Computed values

| compound | space group | case | functional | result |
|---|---|---|---|---|
| Nb1 Ni8 | I4/mmm, tetragonal | - | r²SCAN | mean atomic volume 11.2 A^3/atom |
| Ag2 Hg1 Se4 Si1 | Pc, monoclinic | - | r²SCAN+rVV10 | ΔE$_{f}$ -0.30 eV atom⁻¹ |
| Ba2V2O7 | C2/c | - | LAK | ΔE$_{f}$ -3.09 eV atom⁻¹ |
| Al1 Ge1 Te1 Y1 | P-3m1, trigonal | - | r²SCAN | mean atomic volume 27.2 A^3/atom |
| B6 Be4 O13 | R3m, rhombohedral | - | HSE06 | magnetization M 0.00 μB/atom |
| BaTm2O4 | Cmcm | - | r²SCAN | ΔE$_{f}$ -3.63 eV atom⁻¹ |
| Hf5Si3 | P63/mcm | - | r²SCAN | magnetization M 0.00 μB/atom |
| Ag1 Ba24 F23 N8 | P1, triclinic | (100) facet | r²SCAN | surface energy per unit area 0.29 J/m2 |
| Cu2MgO4 | I41/a | - | r²SCAN | mass density 5.33 g/cm3; energy relative to the most stable decomposition products 12 meV/atom; energy of cohesion 4.27 eV atom⁻¹ |
| TaRh6Ga5 | Cmmm | - | r²SCAN | ΔE$_{f}$ -0.68 eV atom⁻¹ |
| Cu16ZnGa15Se16S15At | P1 | - | r²SCANh | magnetization M 0.00 μB/atom |
| Ba1 Bi1 O6 Sb1 | P312, trigonal | - | HSE06 | computed minimum direct energy gap 3.38 eV; computed E$_{g}$ (with SOC) 3.36 eV |
| Sr4IrO6 | R-3c | (12-32) surface | r²SCAN | surface energy per unit area 1.13 J/m2 |
| Bi1 Li2 O6 Sb1 | Pnn2, orthorhombic | - | r²SCAN | computed E$_{g}$ 1.85 eV |
| Pd5 Se4 | I4/m, tetragonal | - | LDA | bulk elastic modulus 82 GPa |
| As8 Ga31 P24 Sb1 | R3m, rhombohedral | - | r²SCANh | magnetization M 0.00 μB/atom |
| Al2 Mg3 Ni3 | R-3m, rhombohedral | (02-21) facet, NM calculation | r²SCAN | surface energy per unit area 1.46 J/m2 |
| Sb1 Te5 | C2, monoclinic | - | r²SCAN+D4 | bulk elastic modulus 17 GPa |
| As1 B2 P1 | P3m1, trigonal | - | r²SCAN | ΔE$_{f}$ -0.26 eV atom⁻¹ |
| Ba2 Ca3 N6 Si2 | P-1, triclinic | (101) facet | r²SCAN | surface energy per unit area 0.91 J/m2 |
| Ge1 I1 Sb1 | R-3m, rhombohedral | - | r²SCAN+D4 | shear elastic modulus 11 GPa; elastic modulus (E) 29 GPa |
| Ga4 Gd12 O23 | Pm, monoclinic | - | r²SCAN | ΔE$_{f}$ -3.31 eV atom⁻¹ |
| Mo20FeSi42 | Immm | - | r²SCAN | shear elastic modulus 189 GPa; elastic modulus (E) 439 GPa |
| Cd3 La1 P1 Se3 | R3m, rhombohedral | - | DD-r²SCANH with spin-orbit coupling | computed E$_{g}$ 2.03 eV |